PBE+D3(BJ) run on GeSSe [P3m1] finished: mean atomic volume = 20.8 Å3/atom
PBE run on CoAgGaSb [Pmn21] finished: mean atomic volume = 17.6 Å3/atom
MACE-MPA-0 (machine-learned potential) run on YIn3N4 [Cmmm] finished: mean atomic volume = 13.5 Å3/atom
PBE run on Be2YN2Cl [P-6m2], +1.6% biaxial strain in the (0001) plane finished: mean atomic volume = 12.2 Å3/atom